Task: estimate the PBEsol result for a (100) slab of B31 nickel monosilicide (10.1 Å slab).
Answer: electronic DOS in a window of about ±0.2 eV centered on the Fermi energy 0.421 states/eV per atom